MS0 gives the neutral point defect Y(Au) (8-fold site) in Y₅RhAu₄ in P4/mmm (simulation box of 40 atoms) a N(E) within ~0.4 eV of E_F of 0.656 states/eV per atom. DFT (PBEsol) gives the point defect Sc(Ti) (14-fold site) in Ti₅Ni₃ in P4/mmm (1 in every 20 substituted) a N(E) within ~0.4 eV of E_F of 1.092 states/eV per atom. optB88-vdW predicts that Co₂AuS₄ in I4₁/amd has a N(E) within ~0.4 eV of E_F of 0.474 states/eV per atom. hybrid DFT (HSE06) gives the point defect Co(Pd) in SrMgPdSi₂ in I4̄m2 (1 in every 5 substituted) a N(E) within ~0.4 eV of E_F of 0.263 states/eV per atom, a spin polarization near the Fermi level of -7.97 %, a total spin magnetic moment of the cell of 2.161 Bohr magnetons and a maximum local spin moment of 2.191 Bohr magnetons.